Calculated properties

compound; space group; case; functional; remark; result
rhombohedral YSc2N; R-3m; neutral antisite Y on the Sc sublattice (Y_Sc), 36 atoms per supercell; DFT-r2SCAN; -; density of states within about 0.4 eV of the Fermi level 0.960 states/eV per atom
triclinic Cs2Li2SeS; P-1; -; DFT-HSE06; -; mean distance from S to its 2 nearest neighbours 2.214 Å
SrPdAgGe2; I-4m2; Ga substituting for Ge, 1 in 10; TM; doubtful: it includes the strain energy of another functional's geometry; substitution energy 0.1 eV
tetragonal BaBi4O6Cl2; I4/mmm; neutral vacancy on the Bi sublattice (V_Bi) (site 1 of 2), 26 atoms per supercell; rVV10; -; density of states within about 0.4 eV of the Fermi level 0.824 states/eV per atom
(1 0 1)-oriented tetragonal Ti3MoRu2 surface; P4/mmm; 11.6 Å thin film; DFT-r2SCAN; -; density of states within about 0.2 eV of the Fermi level 0.604 states/eV per atom
KCdFBr2; P21/m; -; DFT-HSE06; -; mean distance from Br to its 2 nearest neighbours 2.809 Å
(11-20)-oriented rhombohedral Ti2CuAl4 surface; R3m; 7.0 Å thin film; DFT-HSE06; doubtful: it includes the strain energy of another functional's geometry; surface energy 1.4 J/m²
MgAg8Sn2; C2/m; (110) surface, 3.9 Å film; vdW-DF2; doubtful: it includes the strain energy of another functional's geometry; surface energy 0.6 J/m²
BaFe2Si2; I4/mmm; -; DFT-PBEsol; -; "density of states within about 0.2 eV of the Fermi level 0.793 states/eV per atom; shear modulus (Hill average) 53.72 GPa; Young's modulus (Hill average) 128.9 GPa; elastic constant C11 190.3 GPa; elastic constant C12 46.45 GPa; elastic constant C13 38.37 GPa"
(0 1 0)-oriented orthorhombic Pu surface; Fddd; 9.7 Å thin film; DFT-r2SCAN; -; work function 3.2 eV
MgLaNi2Ga2; P-3m1; (11-20) surface, 8.4 Å film; DFT-PBEsol; -; work function 3.9 eV
Ca2Au2AsSb; P3m1; -; DFT-HSE06; doubtful: it includes the strain energy of another functional's geometry; formation energy -0.9 eV per atom